{"compound": "reaction Pt(MeCp)(CH3)3* + H* → Pt(MeCp)(CH3)2* + CH4* on Pt(111)", "method": "optB88-vdW//rev-vdW-DF2", "remark": "the same calculation in rev-vdW-DF2 missed its lab check", "activation barrier from the separately adsorbed reactants [eV]": 1.13}
{"compound": "elementary step Ir(CH2CHCH2)3* + O* ⟶ Ir(CH2CHCH2)2(CH2CCH2)* + OH* on O-precovered Ir(111) at 5.0 O per nm²", "system": "surface cell area 1.61 nm²", "method": "rev-vdW-DF2", "remark": "this method missed its lab check on clean surfaces' barriers", "activation barrier from the separately adsorbed reactants [eV]": 0.90}